Formula & Space group & Theory & Formation energy [eV/atom] & experimental value \\
\hline
LaHfAs & P4/nmm & MS-PBEl & -0.9 & - \\
CrB & Cmcm & SCAN+rVV10 & -0.4 & formation enthalpy = -75.31 kJ/mol (298 K) \\